Compound; System; Method; Remark; Result
(2×1)-O/W(110) with 1/2 ML of O at 3-fold sites; reaction WF6 → WF5* + F* (dissociative adsorption), cell cross-section 1.13 nm² parallel to the surface; r2SCAN+rVV10; "this method missed its lab check on barriers; a structure isn't fully relaxed; the saddle covers only part of the step; the saddle may be that of another motion"; "ΔE‡ (from the adsorbed state) 0.29 eV; ETS − E(separated reactants) -0.47 eV; backward reaction barrier 0.45 eV; effective energy barrier (largest climb from any state to any later state on the path) 0.29 eV"
clean GaSb(110); "reaction AsH3(g) → AsH2* + H* (dissociative adsorption; AsH2 goes to the Ga atom and H to the Sb atom) at two bonded surface atoms (bare Ga and bare Sb), 1.58 nm² cell"; r2SCAN+rVV10; this method missed its lab check on barriers; "ΔE‡ (from the adsorbed state) 1.07 eV; ETS − E(separated reactants) 0.43 eV; backward reaction barrier 0.67 eV"
hydroxylated α-Al2O3(0001) surface bearing 15.3 bridging OH per nm²; reaction O-H* + Zr(OMe)4 → O-Zr(OMe)3* + MeOH (first ligand exchange), calculated in a cell of 1.37 square nanometers; rev-vdW-DF2//r2SCAN+rVV10; r2SCAN+rVV10 missed its lab check on barriers; "intrinsic activation energy (adsorbed state to transition state) 0.32 eV; barrier height measured from the separated reactants -1.46 eV; E(TS) − E(adsorbed products) 0.59 eV; overall activation energy (maximum energy increase from any state to any later state, including desorption) 0.74 eV"
β-Si3N4(0001) (NH2: 6.0/nm², NH: 6.0/nm²); "reaction N-Ti(NH2)(NMe2)2* + NH3 → N-Ti(NH2)2(NMe2)* + HNMe2 (co-reactant's ligand exchange; following N-H* + Ti(NMe2)4 → N-Ti(NMe2)3* + HNMe2 and then N-Ti(NMe2)3* + NH3 → N-Ti(NH2)(NMe2)2* + HNMe2; the grafted Ti is bonded to one NH of the surface), calculated in a cell of 1.50 square nanometers"; HSE06-D3(BJ)//r2SCAN+rVV10 with a ωB97M-V cluster correction; r2SCAN+rVV10 missed its lab check on barriers; "intrinsic activation energy (adsorbed state to transition state) 1.08 eV; barrier height measured from the separated reactants 0.75 eV; E(TS) − E(adsorbed products) 0.45 eV; overall activation energy (maximum energy increase from any state to any later state, including desorption) 1.08 eV"
α-quartz SiO2(10-10) with 7.6 vicinal silanols per nm²; "etch step (*O)2SiF2 + H2O(g) → (*O)SiF2(OH) + *OH (H2O breaking the Si-O back bond; once the site has reacted with 1 HF), computational cell spanning 1.31 nm² in the surface plane"; HSE06-D3(BJ)//r2SCAN+rVV10; "r2SCAN+rVV10 missed its lab check on barriers; a higher saddle may lie on the way"; "barrier height ΔE‡ above the adsorbed pre-reaction complex 1.34 eV; energy of the transition state with respect to the infinitely separated reactants 0.67 eV; ΔE‡_rev 1.02 eV"
HfSiO4 in the amorphous state; reaction Si-O + CH3OH → Si-OCH3 + H-O of one molecule with one Si-O bond, for cleavage of one 1.59 Å bond chosen for its low final-state energy, with attack on Si bound to 4 O and the leaving O bridging 1 Si and 1 Hf at 103°; rev-vdW-DF2 on r2SCAN+rVV10 geometries; "barely checked against measurements; a learned potential made the glass; other bonds change too; probably about 0.2 eV too low, to judge by coupled cluster on molecules; the search is unsure in glasses with a metal; includes the molecule's move from another atom, where it may react more easily; leaves out any barrier to the bond's final parting"; activation energy Ea from the lowest-energy pre-reaction state at the bond 0.46 eV
(110)-oriented germanium in which every top surface atom carries one H atom; etch step (*Ge)(*GeH)2GeF + HF(g) + NH3(g) → (*GeH)2GeF2 + *GeH + NH3(g) (HF breaking the Ge-Ge back bond, with NH3 as the proton's relay), computational cell spanning 1.36 nm² in the surface plane; HSE06-D3(BJ)//r2SCAN+rVV10 with a ωB97M-V cluster correction; "r2SCAN+rVV10 missed its lab check on barriers; a higher saddle may lie on the way; a lower path may exist; the saddle covers only a later part of the step"; "barrier height ΔE‡ above the adsorbed pre-reaction complex 1.76 eV; energy of the transition state with respect to the infinitely separated reactants 0.82 eV"
bare Si(100), with buckled dimers (p(2×2)); reaction Si(OEt)4 → Si(OEt)3* + OEt* (dissociative adsorption), 1.18 nm² cell; rev-vdW-DF2//r2SCAN+rVV10; r2SCAN+rVV10 missed its lab check on barriers; "intrinsic activation energy (adsorbed state to transition state) 0.35 eV; barrier height measured from the separated reactants -1.23 eV; ΔE‡_rev 1.31 eV; overall Ea (max. rise from any state to a later state) 0.35 eV"
clean GaN(000-1)-(2×2) with Ga adatoms; "reaction B(C2H5)3(g) → B(C2H5)2* + C2H5* (dissociative adsorption; B(C2H5)2 goes to the N rest atom and C2H5 to the Ga adatom) at an adatom and the nearest rest atom (bare Ga and bare N), cell cross-section 1.05 nm² parallel to the surface"; RPBE//r2SCAN+rVV10; r2SCAN+rVV10 missed its lab check on barriers; "ΔE‡ (from the adsorbed state) 0.35 eV; ETS − E(separated reactants) 1.03 eV; backward reaction barrier 2.51 eV; effective energy barrier (largest climb from any state to any later state on the path) 1.03 eV"
bare InP(110) surface; "etch step *In + *PH2 + HBr(g) → *In-Br + PH3(g) (HBr turning PH2 into PH3; once the site has reacted with 2 HBr), simulation cell with a 1.47 nm² cross-section parallel to the surface"; HSE06-D3(BJ)//r2SCAN+rVV10; "not checked against measurements; a lower path may exist; the reference surface relaxed to a lower form"; "barrier height measured from the adsorbed state 0.17 eV; ETS − E_separated reactants -0.25 eV; reverse reaction barrier with the products still adsorbed 1.66 eV"
amorphous SiOCN with 11% H (modelled as Si40O40N18C10H14); reaction Si-N + CH3OH → Si-OCH3 + H-N of one molecule with one Si-N bond, at the bond with the lowest transition state found; rev-vdW-DF2 on r2SCAN+rVV10 geometries; "barely checked against measurements; the glass is a bond-switching model; probably about 0.2 eV too low, to judge by coupled cluster on molecules; the attacked bond doesn't fully break"; activation energy Ea from the lowest-energy pre-reaction state at the bond 0.80 eV
OH-terminated β-Ga2O3(010) with 5.8 terminal OH/nm² plus 5.8 bridging OH/nm²; "reaction O-ZnMe* + H2O → O-Zn(OH)* + CH4 (co-reactant's ligand exchange; following O-H* + ZnMe2 → O-ZnMe* + CH4; the grafted Zn is bonded to one O and two OH of the surface), cell cross-section 1.37 nm² parallel to the surface"; rev-vdW-DF2//r2SCAN+rVV10; r2SCAN+rVV10 missed its lab check on barriers; "ΔE‡ (from the adsorbed state) 1.14 eV; ETS − E(separated reactants) 0.40 eV; reverse activation barrier measured from the adsorbed final state 0.54 eV"